DFT results

With DFT-r2SCAN, we obtain for MgGe$_{2}$As$_{2}$ (I4$_{1}$/amd, No. 141) a calculated band gap of 0.00 eV.

Calculations on MnFeIn$_{2}$O$_{6}$ (Pc, No. 7) with DFT-HSE06 yield a calculated band gap of 2.05 eV.

With DFT-PBEsol, we obtain for Cr3MnAl2 (P4mm) a calculated band gap of 0.00 eV.

With r2SCAN+U, we obtain for MgFe$_{4}$O$_{5}$ (P$\bar{1}$, No. 2) a calculated band gap of 1.92 eV.

With GW (G₀W₀@r2SCAN), we obtain for dithulium trisulfide (P6$_{3}$/mcm, No. 193) (start: r²SCAN) (remark: 4f levels left out) a calculated band gap of 2.81 eV. When Tm2S3 (cubic) is measured, the band gap is 2.43 eV.

With DFT-r2SCAN, we obtain for VMnIn2 (P-1) a calculated band gap of 0.00 eV.

With DFT-HSE06, we obtain for MgHg$_{2}$CoTe$_{4}$ (I$\bar{4}$2m, No. 121) a calculated band gap of 1.62 eV.

With DFT-HSE06, we obtain for Zn6Mn2As2Te5 (P42/nmc) a calculated band gap of 1.66 eV.

Calculations on tetragonal silver indium disulfide with r2SCANh yield a calculated band gap of 1.47 eV. As measured, it has a band gap of 1.87 eV (chalcopyrite, direct).

Calculations on Ra$_{4}$AcThMo$_{2}$O$_{12}$ (P2/m, No. 10) with DFT-HSE06 yield a calculated band gap of 1.39 eV.

With r2SCAN+rVV10, we obtain for SbSiTe4 (P3) a calculated band gap of 0.00 eV.

With DFT-r2SCAN, we obtain for Ga$_{2}$Ge$_{2}$Te (I4$_{1}$/amd, No. 141) a calculated band gap of 0.00 eV.